DFT results

Mn2CoSn (space group No. 44), 3d core orbital of tin, reference: white tin, in space group 141 by DFT (r2SCAN) => binding energy below the Fermi energy 485.12 eV, core-level binding energy shift 0.22 eV, initial-state CLS 0.05 eV, screening contribution to ΔE_B 0.17 eV
L21 Ru2VGa, 2p core orbital of vanadium, reference: vanadium, in space group 229 by DFT (r2SCAN) => binding energy below the Fermi energy 513.76 eV, core-level binding energy shift 1.66 eV, initial-state CLS 1.66 eV, screening contribution to ΔE_B 0.00 eV
Pd3Zn2Al (space group P-3m1), Pd 3d core level, reference: palladium, in space group 225 by DFT (r2SCAN) => binding energy below the Fermi energy 336.60 eV, core-level binding energy shift 1.52 eV, initial-state CLS 0.89 eV, screening contribution to ΔE_B 0.62 eV
B11 TiAg (space group P4/nmm), Ti 2p core level, reference: titanium, in space group 194 by DFT (r2SCAN) => binding energy below the Fermi energy 453.96 eV, core-level binding energy shift 0.16 eV, initial-state CLS 0.12 eV, screening contribution to ΔE_B 0.04 eV
MoSi2-type Ti2Pd (space group I4/mmm), Pd 3d core level, reference: palladium, in space group 225 by DFT (r2SCAN) => binding energy below the Fermi energy 336.89 eV, core-level binding energy shift 1.81 eV, initial-state CLS 1.41 eV, screening contribution to ΔE_B 0.40 eV
TaW7 (space group Im-3m), Ta 4f core level, reference: tantalum, in space group 229 by DFT (r2SCAN) => binding energy below the Fermi energy 22.25 eV, core-level binding energy shift 0.65 eV, initial-state CLS 0.36 eV, screening contribution to ΔE_B 0.29 eV
Ba4NiRh2Zn (space group No. 187), 3d core orbital of rhodium, reference: rhodium, in space group 225 by DFT (r2SCAN) => binding energy below the Fermi energy 306.35 eV, core-level binding energy shift -0.85 eV, initial-state CLS -1.19 eV, screening contribution to ΔE_B 0.34 eV
PdAl2 (space group No. 225), 2p core orbital of aluminum, reference: aluminium, in space group 225 by DFT (r2SCAN) => binding energy below the Fermi energy 72.38 eV, core-level binding energy shift -0.32 eV, initial-state CLS -0.39 eV, screening contribution to ΔE_B 0.07 eV
Ti7NbN8 (space group No. 225), 3d core orbital of niobium, reference: niobium, in space group 229 by DFT (r2SCAN) => binding energy below the Fermi energy 204.13 eV, core-level binding energy shift 1.83 eV, initial-state CLS 1.93 eV, screening contribution to ΔE_B -0.10 eV
Ti7VN8 (space group No. 225), 2p core orbital of vanadium, reference: vanadium, in space group 229 by DFT (r2SCAN) => binding energy below the Fermi energy 512.84 eV, core-level binding energy shift 0.74 eV, initial-state CLS 0.66 eV, screening contribution to ΔE_B 0.08 eV
Heusler Ru2FeSi, 2p core orbital of iron, reference: LaFePO, in space group 129 by DFT (r2SCAN) => binding energy below the Fermi energy 708.07 eV, core-level binding energy shift 1.27 eV, initial-state CLS 0.98 eV, screening contribution to ΔE_B 0.29 eV
NiTiTe2 (space group No. 53), 2p core orbital of nickel, reference: NiAl, in space group 221 by DFT (r2SCAN) => binding energy below the Fermi energy 852.53 eV, core-level binding energy shift -0.27 eV, initial-state CLS -0.24 eV, screening contribution to ΔE_B -0.03 eV
Y2BiO2 (space group No. 139), 1s core orbital of oxygen by hybrid DFT (HSE06) => binding energy below the Fermi energy 529.30 eV
LaIr4B4 (space group P42/n), B 1s core level, reference: ZrB2, in space group 191 by DFT (r2SCAN) => binding energy below the Fermi energy 188.52 eV, core-level binding energy shift 0.62 eV, initial-state CLS 0.76 eV, screening contribution to ΔE_B -0.14 eV
Mo3CoB3 (space group No. 63), 2p core orbital of cobalt, reference: CoTe2, in space group 164 by DFT (r2SCAN) => binding energy below the Fermi energy 778.39 eV, core-level binding energy shift 0.33 eV, initial-state CLS 0.52 eV, screening contribution to ΔE_B -0.19 eV
Ni4SnAs3 (space group Imm2), Ni 2p core level, reference: NiAl, in space group 221 by DFT (r2SCAN) => binding energy below the Fermi energy 852.76 eV, core-level binding energy shift -0.04 eV, initial-state CLS 0.09 eV, screening contribution to ΔE_B -0.12 eV